{"formula": "MgLu2O4", "sg": "I4/mmm", "case": "on the lattice of MgLa2O4", "xc": "r2SCAN+rVV10", "hole effective mass mh* harmonically averaged over directions [mₑ]": 1.234}
{"formula": "wurtzite CdTe", "xc": "DFT-PBEsol", "lowest Γ-point phonon frequency excluding acoustic modes (imaginary reported as negative) [1/cm]": 27.50}
{"formula": "Ba2O6PbZr", "sg": "P4/mmm", "xc": "DFT-PBEsol", "remark": "doubtful", "average electronic part of the relative permittivity": 5.646, "static refractive index n(0) averaged over directions": 2.376}
{"formula": "BaO6SrTi2", "sg": "Pmm2", "xc": "DFT-PBE", "me* [mₑ]": 0.63}